| formula | space group | method | net moment [μB/atom] |
|---|---|---|---|
| TlCuS | No. 62 | r2SCAN meta-GGA | 0.00 |
| Cr2IrN | P-6m2 | r2SCAN meta-GGA | 0.00 |